KHg2(SO3)Cl3 (Cmc21) | r2SCAN+rVV10 | electron mass (along c): 0.94 m_e | electron mass (along a): 0.95 m_e | electron mass (along b): 15 m_e
Bi$_3$Na$_3$S$_8$U (R$\bar{3}$m, No. 166) | r2SCAN+rVV10 | volume: 25.0 Å³ per atom